Computed values

When one H2 molecule on free-standing monolayer 1H-MoSe2 with a vacancy of one Mo and three of its Se neighbours (cut from the upper face) is calculated with HSE06-D3(BJ) on r²SCAN+rVV10 geometries (remark: r2SCAN+rVV10 missed its lab check on the few such cases measured; the defect has reconstructed, with an atom moved to another site; one such state, which may not be the lowest), the energy of the dissociated, chemisorbed fragments relative to the free molecule is -0.17 eV.
When one Ar atom on free-standing graphene with a four-atom hole (one C and its three neighbours) is calculated with rev-vdW-DF2 on r²SCAN+rVV10 geometries (remark: r2SCAN+rVV10 missed its lab check on the few such cases measured; partly strain, at r2SCAN+rVV10's lattice constant), the E_TS − E_sheet − E_gas for permeation is 5.07 eV.